Calculated properties

compound; symmetry; case; method; remark; result; experiment
MnB; I41/amd; -; PET-OMat-S (machine-learned potential); -; "stiffness matrix element C44 183.2 GPa; polycrystalline Poisson's ratio ν (Hill average) 0.229; longitudinal wave velocity of the polycrystalline aggregate 8.342 km s⁻¹; polycrystalline shear wave velocity 4.946 km s⁻¹; Debye temperature derived from elastic moduli 804.9 K"; MnB (Pnma): Debye temperature 356 K (calorimetric, low-temperature specific heat)
ordered HfSTe0.5Se0.5; Imm2; -; r²SCAN; -; formation energy per atom -1.52 eV per atom; -
Ti3Fe2Ag; P4/mmm; -; EAM (force field); -; bulk elastic modulus 123 GPa; -
CrAl8; I4/mmm; -; HSE06; doubtful; volume 16.1 Å³/atom; -
CaGeSe2O8; R-3m; using the CaGeS2O8 cell parameters; HSE06+BSE; -; "lowest direct exciton binding energy 0.744 eV; energy of the first bright exciton 3.488 eV; n at 589 nm including e–h interaction 2.153"; -
rutile TaO2; -; -; HSE06; -; density of states N(E) averaged over approximately EF ± 0.2 eV 0.286 states/eV per atom; -
ReFeCoGe; F-43m; -; r2SCAN+rVV10; -; formation energy per atom 0.20 eV per atom; -
Nb2W3S2Se8; P3m1; -; r2SCAN+rVV10; -; density of states N(E) averaged over approximately EF ± 0.4 eV 0.434 states/eV per atom; -
Zr2Co3NiSi4; C222; -; r²SCAN; -; "crystal density 6.579 g/cm^3; average nearest-neighbor distance 2.359 Å; unit-cell parameter a 5.273 Å; length of lattice vector b 9.632 Å; c-axis length 5.271 Å; average Zr-site bond length (16 nearest neighbors) 2.965 Å"; -
Ca4ZnCu5Ga2; Amm2; -; HISS; -; theoretical electronic band gap 0.00 eV; -
OsS2; Pnnm; using the FeS2 cell parameters; PBE0; -; theoretical minimum direct band gap 2.810 eV; -
ordered MgSe0.25S0.25Te0.5; Ama2; -; PET-MAD-S 1.6 (machine-learned potential); -; volume 28.8 Å³/atom; -